DFT results

Formula & System & Theory & Result \\
\hline
gaseous W(CF3)F5⁻ & doublet, anion of: pentafluoro(trifluoromethyl)tungsten & ωB97X-D3(BJ) & r(W-C) 2.241 angstrom; shortest central atom–ligand distance d(W–F) 1.855 angstrom; maximum centre-to-ligand W–F distance 1.935 angstrom; smallest C–W–F bond angle 82 degrees; largest ∠C–W–F 175 degrees; smallest F–W–F bond angle 89 degrees \\
gaseous WPhCl5 & name: pentachloro(phenyl)tungsten & ωB97X-D3(BJ) & centre-to-ligand W–C distance 2.144 angstrom; shortest central atom–ligand distance d(W–Cl) 2.267 angstrom; maximum centre-to-ligand W–Cl distance 2.304 angstrom; smallest C–W–Cl bond angle 83 degrees; largest ∠C–W–Cl 165 degrees; smallest Cl–W–Cl bond angle 86 degrees \\
gaseous WEtF5 & name: ethylpentafluorotungsten & ωB97X-D3(BJ) & centre-to-ligand W–C distance 2.106 angstrom; shortest central atom–ligand distance d(W–F) 1.846 angstrom; maximum centre-to-ligand W–F distance 1.858 angstrom; smallest C–W–F bond angle 81 degrees; largest ∠C–W–F 151 degrees; smallest F–W–F bond angle 82 degrees \\
gaseous W(CO)(N2)⁻ & doublet, anion of: carbonyl(dinitrogen)tungsten & ωB97X-D3(BJ) & r(W-C) 1.867 angstrom; centre-to-ligand W–N distance 1.937 angstrom; C–W–N angle 85 degrees \\
gaseous W(CO)(PH3)⁺ & sextet, cation of: carbonyl(phosphine)tungsten & ωB97X-D3(BJ) & r(W-C) 2.156 angstrom; r(W-P) 2.558 angstrom; C–W–P angle 180 degrees \\
gas-phase ligand exchange WH2Cp2 + Al(CH3)3 → WH2(CH3)Cp + Al(CH3)2Cp & - & ωB97X-D3(BJ) & length of the reacting W–C bond in the first reactant 2.22 angstrom; W–C Mayer bond order in the first reactant (reacting bond) 2.46; Hirshfeld charge of W in the first reactant 0.17 e; R_Al–C (reacting bond in reactant 2) 1.96 angstrom; Mayer's bond order for the reacting aluminum-carbon bond in the second-listed reactant 1.05; Hirshfeld charge at the Al center of the second reactant 0.59 e \\
product complex of the gas-phase protolysis WH2Cp2 + HI → WH2CpI + CpH & singlet & ωB97X-D3(BJ) & interatomic distance R(W-C) for the bond cleaved during the reaction 2.22 angstrom; MBO of the W–C bond that breaks in the reaction 2.45; interatomic distance R(H-I) for the bond cleaved during the reaction 4.48 angstrom; MBO of the H–I bond that breaks in the reaction 0.00; W–I distance (bond formed in the reaction) 2.79 angstrom; Mayer bond index of the W-I bond that the reaction creates 0.91 \\
gas-phase protolysis WH2Cp2 + N2H4 → WH2(NH2NH)Cp + CpH & - & ωB97X-D3(BJ) & length of the reacting W–C bond in the first reactant 2.22 angstrom; W–C Mayer bond order in the first reactant (reacting bond) 2.46; Hirshfeld charge of W in the first reactant 0.17 e; R_H–N (reacting bond in reactant 2) 1.02 angstrom; Mayer's bond order for the reacting hydrogen-nitrogen bond in the second-listed reactant 0.99 \\
gaseous W(CO)(NH3)⁻ & quartet, anion of: ammine(carbonyl)tungsten & ωB97X-D3(BJ) & r(W-C) 1.944 angstrom; r(W-N) 2.276 angstrom; C–W–N angle 179 degrees \\
gaseous W(vinyl)F5 & name: pentafluoro(vinyl)tungsten & ωB97X-D3(BJ) & centre-to-ligand W–C distance 2.094 angstrom; shortest central atom–ligand distance d(W–F) 1.847 angstrom; maximum centre-to-ligand W–F distance 1.871 angstrom; smallest C–W–F bond angle 82 degrees; largest ∠C–W–F 159 degrees; smallest F–W–F bond angle 83 degrees \\